Computed values

Cr4InAlC2 (space group P-6m2), neutral Cr-on-In antisite, 32-atom cell / rMS-RPBEl (remark: doubtful) / average DOS within approximately ±0.4 eV of the Fermi level: 0.681 states/eV per atom / spin polarization near the Fermi level: 11.40 % / net μ<sub>spin</sub> per cell: 5.002 μB / largest on-site spin moment: 3.323 μB
orthorhombic AlAgMg<sub>6</sub> (space group #69) / PBEsol / volume per atom: 20.4 Å^3/atom
Sc<sub>2</sub>Te, slab cut parallel to the (100) plane, about 8 Å thick, with aluminum in place of the outermost scandium / r2SCAN / work function φ: 3.50 eV
alpha-nickel(II) molybdate (space group #12), Zn<sub>Ni</sub> center (site 2 of 2), 1/4 substitution / AM05 / net μ<sub>spin</sub> per cell: 6 μB / largest on-site spin moment: 1.493 μB
L-Mg<sub>2</sub>NF / WC / calculated direct band gap: 2.369 eV
rhombohedral Pb<sub>3</sub>Mg<sub>2</sub>S<sub>4</sub>Se (space group #166), (11-20) surface, thickness t = 6.0 Å / PBEsol / ionization energy: 4.58 eV
KCNSe (space group Pbcm), (010) surface, 6.7 Å film / HSE06@PBE / calculated band gap E<sub>g</sub>: 4.70 eV
tetragonal Mn<sub>3</sub>SiC (space group #140) / BEEF-vdW (remark: doubtful: it includes the strain energy of another functional's geometry) / E<sub>f</sub>: -0.25 eV/atom
orthorhombic Pt<sub>6</sub>Co<sub>5</sub>Mo (space group #71) / EAM (force field) / volume per atom: 13.3 Å^3/atom
orthorhombic ordered Cd<sub>0.25</sub>Hg<sub>0.25</sub>Zn<sub>0.5</sub>Te (space group #38), neutral Cd<sub>Hg</sub> center, 32-site supercell, all Δμ = 0 relative to the elemental phases / AM05 (remark: doubtful: it includes the strain energy of another functional's geometry) / E<sub>form</sub>: -0.17 eV
Ti2Ru3Sb2 (space group R3m) / PBEsol / bulk modulus B: 196 GPa
CsK2Au3C6 (space group C2/m) / WC (remark: doubtful: it includes the strain energy of another functional's geometry) / E<sub>mix</sub> (ref. CsAuC<sub>2</sub> and KAuC<sub>2</sub>, both P4/mmm): 13.43 meV per atom